First-principles data

| Compound | Case | Theory | Remark | Intramolecular Cl–Si bond length of the adsorbed species [Å] | Intramolecular Si–H bond length of the adsorbed species [Å] |
|---|---|---|---|---|---|
| adsorbed SiHCl2 on the Si-terminated (111) surface of C54-phase TiSi2 at a CH3 precoverage of 10.3 nm⁻² | simulation cell of 1.36 nm² in the surface plane | rev-vdW-DF2 | the surface itself rearranges; includes a transfer of charge that depends on the cell, and is probably overstated; the layer has a lower arrangement that the search missed; may include a further rebuilding of the surface | 2.15 | 1.52 |